HSE predicts that CaHfPt2Sn in No. 119 has a bulk modulus of 114 GPa. PET-OMAD-S (machine-learned potential) gives W2MoSi in P42/mmc a bulk modulus of 263 GPa. GGA-PBEsol predicts that Al4As3Bi in No. 38 has a bulk modulus of 62 GPa. GGA-PBEsol predicts that SrCaCl4 in No. 129 (2 + 2 superlattice) has a bulk modulus of 41 GPa. r²SCAN predicts that TiNiCuAl in F-43m has a bulk modulus of 165 GPa. GGA-PBEsol gives LaScAsTe in No. 160 a bulk modulus of 71 GPa. HSE gives ScCdPd4 in No. 216 a bulk modulus of 137 GPa. GGA-PBEsol predicts that HfNb4Mo in No. 38 has a bulk modulus of 174 GPa. PET-OMat-S (machine-learned potential) gives Ta4MnCo in I422 a bulk modulus of 207 GPa. GGA-PBEsol predicts that Cd2InPN4 in Pmn21 has a bulk modulus of 152 GPa. PET-OMat-S (machine-learned potential) gives BaPdCuAl in No. 160 a bulk modulus of 51 GPa. PET-OMAD-S (machine-learned potential) predicts that InAl3As2Sb2 in No. 6 has a bulk modulus of 55 GPa. PET-OMAD-S (machine-learned potential) gives BaPbTe2 in R-3m a bulk modulus of 34 GPa. HSE gives CaY2Pt2Au in No. 107 a bulk modulus of 80 GPa. GGA-PBEsol predicts that Ti2NbIn in Fm-3m has a bulk modulus of 136 GPa. GGA-PBEsol predicts that Mg2Zn2STe2Se in No. 6 has a bulk modulus of 50 GPa.